With r2SCAN with semicore states, we obtain for a Ga atom (bonded to 4 O at 1.82 to 1.88 Å) (the 3rd highest in coupling of 4 such) in amorphous GaZnO_x (Ga/Zn = 2/1) (defect-free, melt-quenched sample 3) (remark: such values missed their lab check; a learned potential made the glass) a quadrupole coupling C_Q of ⁷¹Ga of -14.0 MHz.
Calculations on a Ga atom (bonded to 4 O; 3.58 Å from the defect) at interstitial H (charge -1; as H on metal; nearest metals Zn at 1.6 Å, Zn at 1.7 Å, Ga at 2.7 Å, Zn at 3.0 Å and Ga at 3.5 Å) in amorphous GaZnO_x (Ga/Zn = 1/2) with HSE06 on r2SCAN geometries (remark: such values missed their lab check; a learned potential made the glass; usually not the lowest form at this charge; includes a lasting rearrangement of the glass) yield a quadrupole coupling C_Q of ⁷¹Ga of -4.3 MHz.
Calculations on a Ga atom (bonded to 4 O; 2.95 Å from the defect) at an O vacancy (charge 0; the missing O was bonded to 3 In and 1 Ga; nearest metals In at 1.7 Å, Ga at 2.1 Å, In at 2.3 Å, In at 2.4 Å and Ga at 3.0 Å) in amorphous In-Ga oxide (In:Ga = 1:2) with LAK on r2SCAN geometries (remark: such values missed their lab check; a learned potential made the glass) yield a quadrupole coupling C_Q of ⁷¹Ga of 25.4 MHz.
With LAK on r2SCAN geometries, we obtain for a Ga atom (bonded to 4 O; to 5 O without the defect; 2.07 Å from the defect) at an O vacancy with one H 4.3 Å away (charge +1; as H on metal; the missing O was bonded to 3 Ga and 1 Zn; the metals nearest to the vacant site are Ga at 2.1 Å, Zn at 2.2 Å, Ga at 2.4 Å, Ga at 2.5 Å and Ga at 3.1 Å) in amorphous InGaZnO4 with a low mass density of 5.53 g cm⁻³ (remark: such values missed their lab check; a learned potential made the glass; the structure isn't a minimum in HSE06) a quadrupole coupling C_Q of ⁷¹Ga of -11.6 MHz.
Calculations on a Ga atom (bonded to 4 O; 3.38 Å from the defect) at interstitial H (charge +1; as a hydroxyl; nearest metals Ga at 2.5 Å, In at 2.7 Å, Zn at 2.8 Å, Ga at 3.1 Å and In at 3.1 Å) in amorphous In-Ga-Zn oxide (In:Ga:Zn = 3:2:1) with HSE06 on r2SCAN geometries (remark: such values missed their lab check; a learned potential made the glass; includes a lasting rearrangement of the glass) yield a quadrupole coupling C_Q of ⁷¹Ga of -21.7 MHz.
Calculations on a Ga atom (bonded to 5 O; 3.58 Å from the defect) at an O vacancy with one H 2.6 Å away (charge -1; as H on metal; the missing O was bonded to 1 In and 2 Ga; the metals nearest to the vacant site are Ga at 1.4 Å, In at 1.9 Å, Ga at 2.1 Å, Zn at 3.1 Å and Ga at 3.4 Å) in amorphous In-Ga-Zn-O (In:Ga:Zn = 1:4:1) with LAK on r2SCAN geometries (remark: such values missed their lab check; a learned potential made the glass; metals trap two of the electrons, and in HSE06 such forms are almost never as stable as charge +1) yield a quadrupole coupling C_Q of ⁷¹Ga of -27.5 MHz.
With HSE06 on r2SCAN geometries, we obtain for a Ga atom (bonded to 5 O; to 4 O without the defect; 2.58 Å from the defect) at an O vacancy holding one H (charge -1; as H on metal; the missing O was bonded to 2 In and 2 Ga; nearest metals In at 1.6 Å, In at 2.0 Å, Ga at 2.2 Å, Ga at 3.0 Å and Ga at 3.3 Å) in amorphous InGaO_x (In/Ga = 2/1) (remark: such values missed their lab check; a learned potential made the glass; it may ionize in a larger cell; metals trap two of the electrons, and in HSE06 such forms are almost never as stable as charge +1; includes a lasting rearrangement of the glass) a quadrupole coupling C_Q of ⁷¹Ga of 29.4 MHz.
Calculations on a Ga atom (bonded to 5 O; to 4 O without the defect; 2.63 Å from the defect) at interstitial H (charge -1; as H on metal; nearest metals Ga at 1.7 Å, Ga at 1.8 Å, Ga at 2.6 Å, Ga at 2.9 Å and Ga at 3.2 Å) in Ga2O3 (amorphous) with HSE06 on r2SCAN geometries (remark: such values missed their lab check; a learned potential made the glass; usually not the lowest form at this charge) yield a quadrupole coupling C_Q of ⁷¹Ga of 13.3 MHz.
With LAK on r2SCAN geometries, we obtain for a Ga atom (bonded to 6 O at 1.90 to 2.17 Å) in amorphous In-Ga-Zn oxide (In:Ga:Zn = 3:1:1) (defect-free, quenched sample 5) (remark: such values missed their lab check; a learned potential made the glass) a quadrupole coupling C_Q of ⁷¹Ga of 7.4 MHz.
With r2SCAN with semicore states, we obtain for a Ga atom (bonded to 4 O at 1.85 to 1.87 Å) in amorphous In-Ga-Zn oxide (In:Ga:Zn = 2:3:1) (defect-free, quenched sample 3) (remark: such values missed their lab check; a learned potential made the glass) a quadrupole coupling C_Q of ⁷¹Ga of 28.1 MHz.
With LAK on r2SCAN geometries, we obtain for a Ga atom (bonded to 4 O; 3.61 Å from the defect) at an O vacancy holding one H (charge +1; as H on metal; the missing O was bonded to 2 Ga and 1 Zn; nearest metals Zn at 1.9 Å, Ga at 2.0 Å, Ga at 3.1 Å, Zn at 3.3 Å and Zn at 3.5 Å) in amorphous GaZnO_x (Ga/Zn = 1/1) (remark: such values missed their lab check; a learned potential made the glass; the sign means little, as η is near 1) a quadrupole coupling C_Q of ⁷¹Ga of 12.5 MHz.
Calculations on a Ga atom (bonded to 4 O; 2.44 Å from the defect) at interstitial H (charge -1; as H on metal; nearest metals Zn at 1.7 Å, Ga at 1.9 Å, Zn at 2.1 Å, Ga at 2.4 Å and Zn at 2.9 Å) in amorphous In-Ga-Zn-O (In:Ga:Zn = 1:3:6) with r2SCAN (remark: such values missed their lab check; a learned potential made the glass; usually not the lowest form at this charge) yield a quadrupole coupling C_Q of ⁷¹Ga of 14.7 MHz and a field-gradient asymmetry η of 0.61.
Calculations on a Ga atom (bonded to 5 O at 1.83 to 2.19 Å) in amorphous In-Ga-Zn-O (In:Ga:Zn = 2:1:1) (defect-free, melt-quenched sample 8) with r2SCAN with semicore states (remark: such values missed their lab check; a learned potential made the glass) yield a quadrupole coupling C_Q of ⁷¹Ga of -21.4 MHz.
With r2SCAN with semicore states, we obtain for a Ga atom (bonded to 5 O at 1.88 to 1.98 Å) in amorphous InGaO_x (In/Ga = 1/1) (defect-free, melt-quenched sample 7) (remark: such values missed their lab check; a learned potential made the glass) a quadrupole coupling C_Q of ⁷¹Ga of 8.8 MHz.
Calculations on a Ga atom (bonded to 4 O; 2.66 Å from the defect) at an O vacancy holding two H (charge 0; as two H on metals; the missing O was bonded to 3 Ga; nearest metals Ga at 1.9 Å, Ga at 1.9 Å, Ga at 2.1 Å, Ga at 3.1 Å and Ga at 3.6 Å) in amorphous InGaO_x (In/Ga = 1/5) with LAK on r2SCAN geometries (remark: such values missed their lab check; a learned potential made the glass) yield a quadrupole coupling C_Q of ⁷¹Ga of -15.5 MHz.
Calculations on a Ga atom (with a share of the trapped electrons; neighbours O at 1.86, 1.87 and 1.92 Å; nearest metal In at 2.64 Å; 1.7 Å from the defect) at an O vacancy (charge 0; the missing O was bonded to 1 In, 1 Ga and 1 Zn; nearest metals In at 1.3 Å, Ga at 1.7 Å, Zn at 3.2 Å, In at 3.4 Å and Zn at 3.5 Å) in amorphous In-Ga-Zn-O (In:Ga:Zn = 1:2:1) with LAK on r2SCAN geometries (remark: such values missed their lab check; a learned potential made the glass; includes a lasting rearrangement of the glass) yield a quadrupole coupling C_Q of ⁷¹Ga of -14.5 MHz and a field-gradient asymmetry η of 0.69.
Calculations on a Ga atom (with a share of the trapped electrons; neighbours O at 1.84, 1.86 and 1.94 Å; nearest metal Zn at 2.65 Å; 1.41 Å from the defect) at an O vacancy (charge 0; the missing O was bonded to 1 In, 1 Ga and 2 Zn; nearest metals Ga at 1.4 Å, Zn at 1.6 Å, Zn at 1.7 Å, In at 2.7 Å and Zn at 3.3 Å) in amorphous In-Ga-Zn-O (In:Ga:Zn = 5:1:6) with HSE06 on r2SCAN geometries (remark: such values missed their lab check; a learned potential made the glass) yield a quadrupole coupling C_Q of ⁷¹Ga of 11.6 MHz and a field-gradient asymmetry η of 0.53.
With r2SCAN, we obtain for a Ga atom (neighbours O at 1.85, 1.85, 1.85 and 1.87 Å; nearest metal Zn at 3.10 Å; 3.13 Å from the defect) at interstitial H (charge +1; as a hydroxyl; nearest metals Ga at 2.4 Å, Zn at 2.6 Å, In at 3.0 Å, Ga at 3.1 Å and Zn at 3.3 Å) in amorphous In-Ga-Zn oxide (In:Ga:Zn = 1:3:2) (remark: such values missed their lab check; a learned potential made the glass) a quadrupole coupling C_Q of ⁷¹Ga of 10.3 MHz and a field-gradient asymmetry η of 0.44.
Calculations on a Ga atom (bonded to 4 O; 2.86 Å from the defect) at an O vacancy holding one H (charge +1; as H on metal; the missing O was bonded to 2 Ga and 1 Zn; nearest metals Ga at 1.7 Å, Zn at 2.0 Å, Ga at 2.9 Å, Zn at 3.1 Å and Ga at 3.4 Å) in amorphous GaZnO_x (Ga/Zn = 1/5) with LAK on r2SCAN geometries (remark: such values missed their lab check; a learned potential made the glass) yield a quadrupole coupling C_Q of ⁷¹Ga of -18.3 MHz.
Calculations on a Ga atom (bonded to 4 O at 1.81 to 1.92 Å) in amorphous GaZnO_x (Ga/Zn = 5/1) (defect-free, melt-quenched sample 5) with r2SCAN with semicore states (remark: such values missed their lab check; a learned potential made the glass) yield a quadrupole coupling C_Q of ⁷¹Ga of 19.1 MHz.
With r2SCAN with semicore states, we obtain for a Ga atom (bonded to 4 O at 1.82 to 1.90 Å) in amorphous In-Ga-Zn-O (In:Ga:Zn = 1:1:2) (defect-free, melt-quenched sample 8) (remark: such values missed their lab check; a learned potential made the glass) a quadrupole coupling C_Q of ⁷¹Ga of 11.1 MHz.
Calculations on a Ga atom (bonded to 5 O; 3.13 Å from the defect) at an O vacancy holding one H (charge -1; as H on metal; the missing O was bonded to 3 In and 1 Ga; nearest metals In at 1.9 Å, In at 2.0 Å, Ga at 2.1 Å, In at 2.7 Å and Ga at 3.7 Å) in amorphous InGaO_x (In/Ga = 3/1) with r2SCAN (remark: such values missed their lab check; a learned potential made the glass; it may ionize in a larger cell; metals trap two of the electrons, and in HSE06 such forms are almost never as stable as charge +1; the sign means little, as η is near 1) yield a quadrupole coupling C_Q of ⁷¹Ga of 9.3 MHz and a field-gradient asymmetry η of 0.93.
Calculations on a Ga atom (bonded to 4 O; 2.71 Å from the defect) at an O vacancy with one H 3.7 Å away (charge -1; as H on metal; the missing O was bonded to 1 In, 1 Ga and 2 Zn; the metals nearest to the vacant site are Zn at 1.6 Å, In at 2.0 Å, In at 2.2 Å, Zn at 2.3 Å and Ga at 3.0 Å) in amorphous In-Ga-Zn oxide (In:Ga:Zn = 4:2:3) with HSE06 on r2SCAN geometries (remark: such values missed their lab check; a learned potential made the glass; it may ionize in a larger cell; metals trap two of the electrons, and in HSE06 such forms are almost never as stable as charge +1) yield a quadrupole coupling C_Q of ⁷¹Ga of 21.0 MHz.
Calculations on a Ga atom (bonded to 4 O; 1.97 Å from the defect) at an O vacancy (charge +2; the missing O was bonded to 3 In and 1 Ga; nearest metals Ga at 2.0 Å, In at 2.3 Å, In at 2.4 Å, In at 2.9 Å and In at 3.5 Å) in amorphous In-Ga-Zn oxide (In:Ga:Zn = 10:1:1) with r2SCAN (remark: such values missed their lab check; a learned potential made the glass; includes a lasting rearrangement of the glass; the sign means little, as η is near 1) yield a quadrupole coupling C_Q of ⁷¹Ga of -14.6 MHz and a field-gradient asymmetry η of 0.90.